Calculated properties

Ti2MnSe6 (#12)
functional: PBEsol
D(E) averaged from about 0.4 eV below to about 0.4 eV above EF: 0.429 states/eV per atom
spin polarization P close to the Fermi level: -6.21 %
maximum local spin moment: 2.801 μ_B

Rb2MoBr5I (#107)
functional: r²SCAN
D(E) averaged from about 0.4 eV below to about 0.4 eV above EF: 0.311 states/eV per atom
spin polarization P close to the Fermi level: 95.91 %
maximum local spin moment: 1.629 μ_B

Ru3Pd2Ni3Ge8 (#6), Ru_i^{0}, cell size N_atoms = 32
functional: LDA
D(E) averaged from about 0.4 eV below to about 0.4 eV above EF: 0.399 states/eV per atom

Mg4CuGa (#15), Ga_Mg^{0} (12-fold site), cell size N_atoms = 24
functional: r²SCAN
D(E) averaged from about 0.4 eV below to about 0.4 eV above EF: 0.337 states/eV per atom

Yb3Co (#62)
functional: r²SCAN
remark: doubtful
D(E) averaged from about 0.4 eV below to about 0.4 eV above EF: 8.795 states/eV per atom

Nb2RhAl3 (P63/mmc)
functional: MS-B86bl
D(E) averaged from about 0.4 eV below to about 0.4 eV above EF: 0.565 states/eV per atom

Sr2TiRuO6 (#225), La_Sr, 1 out of 8
functional: r²SCAN
D(E) averaged from about 0.4 eV below to about 0.4 eV above EF: 0.191 states/eV per atom
spin polarization P close to the Fermi level: -93.96 %
net μ_spin per cell: 7 μ_B
maximum local spin moment: 1.108 μ_B

AuCuIn2Sn4 (#156), V_Sn^{0} (next to 3 Au and 3 Cu), cell size N_atoms = 32
functional: r²SCAN
D(E) averaged from about 0.4 eV below to about 0.4 eV above EF: 0.469 states/eV per atom

Fe2Co3Pd3 (#115), Au_Co (next to 2 Co, 4 Fe and 6 Pd), 1 out of 12
functional: r²SCAN
D(E) averaged from about 0.4 eV below to about 0.4 eV above EF: 0.613 states/eV per atom
spin polarization P close to the Fermi level: -58.53 %
net μ_spin per cell: 49.61 μ_B
maximum local spin moment: 3.378 μ_B

Rh4Cu2B3 (Amm2), neutral B-on-Rh antisite (site 3 of 4), 36-atom cell
functional: r²SCAN
D(E) averaged from about 0.4 eV below to about 0.4 eV above EF: 0.303 states/eV per atom

Pt5GaAs (#123), V_As^{0}, cell size N_atoms = 28
functional: HSE06
D(E) averaged from about 0.4 eV below to about 0.4 eV above EF: 0.413 states/eV per atom

NiAs-type SnCu, Pd_Sn, 25% Pd doping
functional: HSE06
D(E) averaged from about 0.4 eV below to about 0.4 eV above EF: 0.365 states/eV per atom

Mg3Zr2 (R-3m), Cd substituting for Mg (next to 9 Mg and 3 Zr), 16.7% Cd
functional: r2SCAN+SOC
D(E) averaged from about 0.4 eV below to about 0.4 eV above EF: 0.668 states/eV per atom

1T-TiSe2 (P-3m1), Pb substituting for Ti, 1 in 9
functional: LDA
D(E) averaged from about 0.4 eV below to about 0.4 eV above EF: 0.406 states/eV per atom

AgZn5 (#189)
functional: r2SCAN+rVV10
D(E) averaged from about 0.4 eV below to about 0.4 eV above EF: 0.175 states/eV per atom

Ba5LaO6 (#12)
functional: r2SCAN+D3(BJ)
D(E) averaged from about 0.4 eV below to about 0.4 eV above EF: 0.193 states/eV per atom

Zr4NbAu3 (P4/mmm), Hf substituting for Nb, 1 in 4
functional: PBEsol
D(E) averaged from about 0.4 eV below to about 0.4 eV above EF: 0.959 states/eV per atom

LaY3Ni8 (#8), V_Ni^{0} (site 1 of 4), cell size N_atoms = 36
functional: r²SCAN
D(E) averaged from about 0.4 eV below to about 0.4 eV above EF: 0.678 states/eV per atom

Ti3Zn2Ga (#12), Si_Ga, 1 out of 6
functional: LDA
D(E) averaged from about 0.4 eV below to about 0.4 eV above EF: 0.895 states/eV per atom

ZrTi3Co2Ni2Ge4 (#6)
functional: LDA
D(E) averaged from about 0.4 eV below to about 0.4 eV above EF: 0.758 states/eV per atom

Ta3Nb2 (#139), Mo_Ta (next to 4 Nb and 4 Ta), 1 out of 15
functional: MS-PBEl
D(E) averaged from about 0.4 eV below to about 0.4 eV above EF: 1.294 states/eV per atom

Y2RhPt5 (#55), Pt_Y^{0}, cell size N_atoms = 32
functional: BLYP
D(E) averaged from about 0.4 eV below to about 0.4 eV above EF: 0.841 states/eV per atom

AgCu3Zn4 (#123), Ga_Cu (site 3 of 3), 1 out of 12
functional: PBEsol
D(E) averaged from about 0.4 eV below to about 0.4 eV above EF: 0.253 states/eV per atom

Cr23C6 (Fm-3m)
functional: r2SCAN+rVV10
D(E) averaged from about 0.4 eV below to about 0.4 eV above EF: 0.774 states/eV per atom

TaTiRh2Cu8 (#115)
functional: r²SCAN
D(E) averaged from about 0.4 eV below to about 0.4 eV above EF: 0.512 states/eV per atom
alloy formation enthalpy from the F-43m parent compounds TaRhCu4 and TiRhCu4: -2.964 meV atom⁻¹

MgCu6Si2 (#123), Mg_i^{0}, cell size N_atoms = 36
functional: r²SCAN
D(E) averaged from about 0.4 eV below to about 0.4 eV above EF: 0.266 states/eV per atom

CaMg2Cu4 (#139), V_Cu^{0}, cell size N_atoms = 28
functional: PBEsol
D(E) averaged from about 0.4 eV below to about 0.4 eV above EF: 0.387 states/eV per atom

CsCl-type NpTe
functional: r²SCAN
D(E) averaged from about 0.4 eV below to about 0.4 eV above EF: 1.165 states/eV per atom
spin polarization P close to the Fermi level: 89.64 %
maximum local spin moment: 4.412 μ_B

Li2PdSb (#216)
functional: mBEEF
D(E) averaged from about 0.4 eV below to about 0.4 eV above EF: 0.301 states/eV per atom

Y3CuAl3Ge2 (#157), V_Y^{0}, cell size N_atoms = 27
functional: HISS
D(E) averaged from about 0.4 eV below to about 0.4 eV above EF: 0.329 states/eV per atom

TaTi7Si7Ge (Pm), neutral Si vacancy (site 1 of 7), 32-atom cell
functional: optB88-vdW
D(E) averaged from about 0.4 eV below to about 0.4 eV above EF: 0.646 states/eV per atom

Nb3MoAl2C2 (#156), Cr_Nb (site 1 of 3), 1 out of 12
functional: N12
D(E) averaged from about 0.4 eV below to about 0.4 eV above EF: 0.448 states/eV per atom